## GaCa2Si3 (space group Fmmm)
r2SCAN results
Bader partial charge averaged over Ca sites: 1.35 e
Bader partial charge averaged over Ga sites: -0.51 e
Bader partial charge averaged over Si sites: -0.73 e